With revPBE, we obtain for Al incorporated on the Cd sublattice (site 4 of 4) in MgCd<sub>4</sub>ZnTe<sub>6</sub> [Cm, No. 8] (substituted fraction x = 1/12) (remark: doubtful: it includes the strain energy of another functional's geometry) a substitution energy E<sub>sub</sub> of 0.8 eV.